Computed values

With DFT-PBE, we obtain for HfZrTiGeO8 [P2] (remark: doubtful: it includes the strain energy of another functional's geometry) an energy of mixing from HfZrTi2O8 and HfZrGe2O8 in the P2 structure of -4.113 meV/atom.